Simulation summary

Cl₃GeK [P2₁/m], Ga replacing Ge, 1 of 6 replaced by r²SCAN+D3(BJ) → total spin moment per cell 1 Bohr magnetons, highest spin magnetic moment among all atomic sites 0.275 Bohr magnetons
BiK₃Nb₂O₉ [P-3m1], neutral K vacancy defect (site 1 of 2), 30-atom supercell by r²SCAN → total spin moment per cell 0.992 Bohr magnetons, highest spin magnetic moment among all atomic sites 0.098 Bohr magnetons
double perovskite AlNbO₆Sr₂, Ru replacing Al, 1 of 4 replaced by r²SCAN+D3(BJ)-ATM → total spin moment per cell 1 Bohr magnetons, highest spin magnetic moment among all atomic sites 0.690 Bohr magnetons
MnF2 [Pbcn], Al substituting for Mn, 1 in 8 by r²SCAN+rVV10 (remark: doubtful: the moment doesn't fit the electron count, so bands are partly filled on this k-mesh) → total spin moment per cell 4.999 Bohr magnetons, highest spin magnetic moment among all atomic sites 4.385 Bohr magnetons